Computed values

1. aqueous conversion of [Mn(C2O4)2(H2O)2]²⁻ (distorted octahedral, sextet, ligand bound by 4 carboxyl O) to [Mn(C2O4)2(H2O)3]²⁻ (octahedral, sextet, ligand bound by 3 carboxyl O), balanced by liquid water; ligand, in any protonation state: oxalate: PBE0-D3(BJ)/SMD//B3LYP-D4 with no outer waters (remark: not checked against measurements) standard-state Gibbs free energy change (25 °C) 24.0 kJ/mol
2. non-crystalline In-Ga oxide of metal composition In:Ga = 1:2, O atom (bonded to 3 In; 3.05 Å from the defect) at an O vacancy (charge 0; the missing O was bonded to 3 In and 1 Ga; nearest metals Ga at 1.8 Å, In at 2.0 Å, In at 2.0 Å, In at 2.8 Å and In at 3.6 Å): r2SCAN (remark: not checked against measurements; a learned potential made the glass; with the core hole its sign may differ) initial-state chemical shift of the O 1s binding energy from its mean in the defect-free film -0.13 eV, initial-state oxygen 1s core-electron binding energy minus that of the same atom without the defect -0.09 eV
3. monoclinic (P21/c) Hf0.75Zr0.25O2 with Ti on 3.12% of the cation sites, stress-free, one quasi-random Hf23Zr8TiO64 cell: HSE06 (remark: not checked against measurements) shortest cell edge in the pseudocubic setting 5.123 Å, intermediate-length cell edge in the pseudocubic setting 5.170 Å, long-axis lattice parameter of the pseudocubic cell 5.303 Å
4. non-crystalline Ga-Zn oxide of metal composition Ga:Zn = 1:2, O atom (neighbours Ga at 1.80 Å (which has 4 O), Ga at 1.89 Å (4 O), Zn at 1.98 Å (4 O)), defect-free, melt-quenched sample 3: HSE06 ΔSCF on r2SCAN geometries (remark: not checked against measurements; a learned potential made the glass) core-electron binding energy shift ΔCEBE of O 1s from the O mean in the defect-free film 0.05 eV
5. Q³ α-cristobalite SiO2(101) surface (4.9 SiOH nm⁻²), band of the bend of OH bonded to Si (mixed with the bend of OH bonded to Ru and Si; the higher in wavenumber of 2 such; one mode per cell) at the reacting site after the step O-Ru(C5H5)* + H2O → O-Ru(OH)* + CpH (earlier: RuCp2 binds at O-H and loses Cp as CpH), simulation cell of 1.6 nm²: r2SCAN+rVV10 (remark: the product may have lower forms) contribution of the assigned motion to the band 34 %
6. three-N-backbonded Ga dangling bond plus NH2 near the interface between SiO2 and the polar faces of GaN, 0.6 Å from the SiO2/Ga-face GaN(0001) interface (interface 1), on the GaN side: r2SCAN (remark: one site in one model; a metastable level in HSE06; a lower structure may be missing; the passivant also bonds to other atoms; its depth differs with its charge; the same calculation in HSE06 missed its lab check) (+2/+1) charge transition level above the VBM of GaN 0.30 eV
7. a-InGaZnO (In:Ga:Zn = 3:1:1), O atom (bonded to 3 In; 1.72 Å from the defect) at interstitial H (charge +1; as a hydroxyl; nearest metals In at 2.3 Å, In at 2.6 Å, In at 2.7 Å, In at 2.9 Å and In at 3.3 Å): r2SCAN (remark: such values missed their lab check; a learned potential made the glass; includes a lasting rearrangement of the glass) oxygen-17 quadrupolar coupling C_Q 4.07 MHz, quadrupolar asymmetry parameter ηQ 0.63
8. reaction of adsorbed SiH4 with adsorbed chlorine to form adsorbed SiH3 and adsorbed HCl on Ni/Si-terminated NiSi(111) carrying 6.9 preadsorbed Cl atoms per nm², A = 1.16 nm²: optB88-vdW//rev-vdW-DF2 (remark: the same calculation in rev-vdW-DF2 missed its lab check on clean surfaces' barriers; the surface itself rearranges; DFT didn't follow the whole path) reverse barrier referenced to the products adsorbed separately 1.35 eV
9. non-crystalline Ga-Zn oxide of metal composition Ga:Zn = 1:1, Zn atom (bonded to 4 O; 3.72 Å from the defect) at an O vacancy holding two H (charge 0; as two H on metals; the missing O was bonded to 2 Ga and 1 Zn; nearest metals Ga at 1.8 Å, Ga at 2.1 Å, Zn at 2.1 Å, Ga at 3.5 Å and Zn at 3.7 Å): HSE06 on r2SCAN geometries (remark: such values missed their lab check; a learned potential made the glass) ⁶⁷Zn quadrupole coupling C_Q (eQV_zz/h) 26.2 MHz
10. the reaction MoOF4* → MoF4* + O* on Mo(110) precovered with 10.7 CO per nm², 1.12 nm² cell: rev-vdW-DF2 (remark: this method missed its lab check on clean surfaces' barriers; the barrier may be far too high, as the path may not begin at the reactant's lowest pose; the saddle has no imaginary mode on a rigid slab; any barrier to entering the layer is left out) Ea,app (from the gas-phase reactant) -0.28 eV
11. amorphous In-Ga oxide (In:Ga = 3:1), In atom (with a share of the trapped electrons; neighbours O at 2.06, 2.08, 2.20 and 2.24 Å; nearest metal In at 3.01 Å; 1.96 Å from the defect) at an O vacancy (charge 0; the missing O was bonded to 3 In and 1 Ga; nearest metals In at 1.7 Å, In at 2.0 Å, Ga at 2.4 Å, In at 2.7 Å and In at 3.6 Å): r2SCAN (remark: such values missed their lab check, which had only other elements; a learned potential made the glass; the sign means little, as η is near 1) indium-115 quadrupolar coupling C_Q 195 MHz, quadrupolar asymmetry parameter ηQ 0.90
12. non-crystalline Ga-Zn oxide of metal composition Ga:Zn = 5:1, O atom (bonded to 2 Ga and 1 Zn; 3.27 Å from the defect) at an O vacancy (charge +2; the missing O was bonded to 3 Ga; nearest metals Ga at 2.2 Å, Ga at 2.4 Å, Ga at 2.5 Å, Ga at 2.5 Å and Ga at 2.8 Å): HSE06 on r2SCAN geometries (remark: such values missed their lab check; a learned potential made the glass; includes a lasting rearrangement of the glass) oxygen-17 quadrupolar coupling C_Q 6.03 MHz